We ran r2SCAN+rVV10//rev-vdW-DF2 on the cleavage of the N,N'-dimethylacetamidinate ligand from AlH₂(Me-amd) adsorbed on Rh(111) (both fragments remaining adsorbed) (Me-amd: N,N'-dimethylacetamidinate) (remark: the same calculation in rev-vdW-DF2 missed its lab check; the slab's lower magnetic state isn't used) and found that its transition-state energy relative to the gas-phase reactant is -3.47 eV.
When the reaction RuCp2* → Ru(cyclo[CCHCHCHCH])(Cp)* + H* on Ru(10-11) is calculated with RPBE//rev-vdW-DF2, the transition-state energy relative to the gas-phase reactant is 0.81 eV.
When the reaction Si3H8* → SiH3SiH2* + SiH3* on Si-terminated tetragonal MoSi2(112) precovered with 12.1 O per nm² (slab cell with a surface area of 1.24 nm²) is calculated with rev-vdW-DF2 (remark: this method missed its lab check on clean surfaces' barriers; the layer has a lower arrangement that the search missed; the surface itself rearranges; may include a further rebuilding of the surface; a lower path, on which other bonds change too, may exist; only an estimate, as no saddle converged), the transition-state energy relative to the gas-phase reactant is 0.45 eV.
We ran rev-vdW-DF2 on the reaction [CH3][N]1[SiH]2[N]([CH3])[C]12[CH3]* → cyclo[C(CH3)(NCH3)N(CH3)SiH]* on Ir(111) (remark: this method missed its lab check; it probably has a faster way to split; further bonds break past the saddle; the top lies below the separated reactants or products) and found that its transition-state energy relative to the gas-phase reactant is -3.62 eV.
When the reaction Al(hfac)I2* → Al(hfac)I* + I* on Al-terminated θ-CuAl2(001) (hfac: hexafluoroacetylacetonate) is calculated with RPBE//rev-vdW-DF2 (remark: an earlier saddle may be higher; the top lies below the separated reactants or products), the transition-state energy relative to the gas-phase reactant is -1.14 eV.
We ran r2SCAN+rVV10//rev-vdW-DF2 on the reaction MoCp(CO)2(NO)* → Mo(cyclo[CCHCHCHCH])(CO)2(NO)* + H* on Mo(110) precovered with 1.1 (Cp) per nm² (1.75 nm² cell) (remark: the same calculation in rev-vdW-DF2 missed its lab check on clean surfaces' barriers; the barrier may be too high, as the path starts above the reactants' lowest state) and found that its transition-state energy relative to the gas-phase reactant is -4.63 eV.
When splitting of chemisorbed SiHI₃ into adsorbed SiI₃ and a hydrogen adatom on Si-terminated WSi₂(112) with the tetragonal structure is calculated with r2SCAN+rVV10//rev-vdW-DF2 (remark: the same calculation in rev-vdW-DF2 missed its lab check; further bonds break past the saddle), the transition-state energy relative to the gas-phase reactant is -0.49 eV.
When the reaction Ta(N(CH3)2)5* → Ta(CH3NCH2)(N(CH3)2)4* + H* on Si-terminated TaSi2(10-12) is calculated with RPBE//rev-vdW-DF2 (remark: the barrier may be too low, as DFT didn't follow the whole path; the top lies below the separated reactants or products), the transition-state energy relative to the gas-phase reactant is 0.64 eV.
We ran RPBE//rev-vdW-DF2 on the reaction Si3H8* → SiH3SiH2* + SiH3* on Si-terminated C54-TiSi2(111) (remark: an earlier saddle may be higher; it probably has a faster way to split) and found that its transition-state energy relative to the gas-phase reactant is 0.73 eV.
We ran RPBE//rev-vdW-DF2 on the reaction C2H2* → CHC* + H* on Al/Ni-terminated NiAl(110) precovered with 3.2 I per nm² (0.94 nm² cell) (remark: the barrier may be too high, as the path starts above the reactants' lowest state; any barrier to entering the layer is left out) and found that its transition-state energy relative to the gas-phase reactant is 0.12 eV.